Computed values

Formula & Case & Theory & Remark & Result \\
\hline
amorphous In-Ga-Zn-O (In:Ga:Zn = 4:1:1) & hydroxyl's H at an O vacancy holding two H (charge +2) & HSE06 on r2SCAN geometries & such values missed their lab check, which had only other elements; a learned potential made the glass; some sites aren't minima in HSE06; some sites include a lasting rearrangement of the glass & size of the quadrupole coupling C_Q of ²H (mean over 7 sites) 0.235 MHz; size of the quadrupole coupling C_Q of ²H (lowest of 7 sites) 0.165 MHz; size of the quadrupole coupling C_Q of ²H (highest of 7 sites) 0.302 MHz; scatter (1σ) of the size of the quadrupole coupling C_Q of ²H (over 7 sites) 0.051 MHz \\
an extra Y atom in amorphous SiOCN with 11% H & charge +1, Fermi level at mid-gap, mean over cells' lowest sites & r2SCAN+rVV10 on r2SCAN geometries & not checked against measurements; the glass is a bond-switching model & solution energy (against bulk Y) -1.57 eV; solution energy (against a free Y atom) -5.90 eV \\
gas-phase reaction InCp + CH3SH = In(CH3S) + CpH & - & transition-state theory with Eckart tunneling on CCSD(T)//ωB97X-D3(BJ) & the same calculation in ωB97M-V missed its lab check on rates; its basis overbinds saddles with such heavy atoms, so the barrier is probably too low & log10 of the rate constant in cm³ molecule⁻¹ s⁻¹ (100 °C, high-pressure limit) -23.3; log10 of the rate constant in cm³ molecule⁻¹ s⁻¹ (200 °C, high-pressure limit) -21.3; log10 of the rate constant in cm³ molecule⁻¹ s⁻¹ (300 °C, high-pressure limit) -20.0; log10 of the rate constant in cm³ molecule⁻¹ s⁻¹ (400 °C, high-pressure limit) -19.0 \\
sapphire (Al2O3) & Rh at an interstitial site, charge-state-specific ground-state geometry & HSE06 & the supercell may bias an open shell's anisotropy; not checked against measurements & slope of the formation energy with tensile biaxial strain in the (001) plane (charge +1, Fermi level at the valence band top) -265 meV/%; slope of the formation energy with tensile strain under uniaxial stress along [100] (charge +1, Fermi level at the valence band top) -93 meV/% \\